Pb3Zr2TiO9 in Amm2, -4.5% biaxial strain in the (100) plane | AM05 | calculated E_gap: 2.53 eV
CdSe, sheet | LDA | calculated E_gap: 0.27 eV
HfSi3O8 in C2/m | r²SCAN | calculated E_gap: 4.05 eV
TiPBr, sheet | PBEsol | calculated E_gap: 0.00 eV
SrZrO3 in R3m | PBE0@PBE | calculated E_gap: 6.03 eV
ScInO3 in R32, at a pressure of 4 GPa | optB88-vdW | calculated E_gap: 3.07 eV
BaPbSn2O6 in P4/mmm, +3.6% shear strain between [100] and [001] | HSE06@PBE | calculated E_gap: 2.85 eV
Li3Bi in P63/mmc, -2.4% axial strain in the [0001] direction | PBE0 | calculated E_gap: 1.54 eV [observed: unstrained Li3Bi (Fm-3m): band gap 0.7 eV (thermal gap)]